Compound	Symmetry	System	Method	Remark	Result
BaFe2C2	I4/mmm, No. 139	manganese substitutional on iron, 1 of 10 replaced	r²SCAN+rVV10	-	density of states N(E) averaged over approximately E_F ± 0.4 eV 0.742 states/eV per atom
CoCu4NiAl6	P2/m, No. 10	-	DFT-r2SCAN	-	volume per atom 12 Å3/atom
Rh3CoRu4	P2/m, No. 10	-	DFT-PBEsol	-	net magnetization 0.1 Bohr magnetons per atom
(110) full-Heusler TiCo2Sn surface	-	4.2 Å thick film	DFT-PBEsol	-	surface energy σ 1.8 J m-2
(100) Ta3W2Mo surface	P2/m, No. 10	5.6 Å thick film	DFT-HSE06	doubtful: it includes the strain energy of another functional's geometry	surface energy σ 3.5 J m-2
InGa3Te2Se2	R3m	neutral In vacancy, 32-atom cell, from the pure elements	r²SCAN+D3(BJ)	-	formation energy E_f 2.4 eV
Ag4Cu	P4/nmm, No. 129	-	PET-OMat-S (machine-learned potential)	-	formation energy from the elements 0.0 eV atom⁻¹
Cs3TeO3F3	R3, No. 146	nitrogen substitutional on oxygen, 1 of 9 replaced	DFT-PBEsol	-	substitution energy 5.0 eV